First-principles data

At the r²SCAN ΔSCF on r²SCAN+rVV10 geometries level, a surface O atom (bonded to 2 Hf, and to Al of the adsorbate; 0.2 Å below the adsorbate-free surface's top heavy atom) beside the adsorbed product of the step O-H* + AlCl3 → O-AlCl2* + HCl on hydroxylated (001) surface of monoclinic HfO<sub>2</sub> with 7.6 bridging OH groups per nm² (adsorbed at an areal density of 0.95/nm²) (remark: its lab check passed, but had no case like this; the product may have lower forms) shows a core-level O 1s binding energy (from the vacuum level of the adsorbate-free surface, calibrated to one measured line) of 535.77 eV, a core-level O 1s binding-energy shift (relative to the substrate's own line) of 0.47 eV, an initial-state part of the O 1s shift (relative to the substrate's own line) of 0.03 eV and a final-state (screening) part of the O 1s shift (relative to the substrate's own line) of 0.44 eV.